Formula  Space group  Case  Theory  Remark  Surface energy per unit area [J/m²]
GdPdSi3  No. 107  (100) surface plane  r2SCAN+rVV10  -  1.21
Na2N2F  No. 166  (10-11) surface plane  r2SCAN+rVV10  -  0.51
C2A (Ca2Al2O5)  No. 46  (110) surface plane, a different cut  r²SCAN  may be polar  2.32
ScZr4Te8  No. 12  (10-1) surface plane  r²SCAN  -  0.43
BaAg3Al5  No. 63  (010) surface plane  GGA-PBEsol  -  1.01
La3ScO6  R-3  (11-23) surface  r²SCAN  -  0.99
Hf2NiGa3  R-3m  (02-21) surface  r²SCAN  -  1.70
Ca3Ag4Al7  No. 12  (112) surface plane  r²SCAN  -  0.92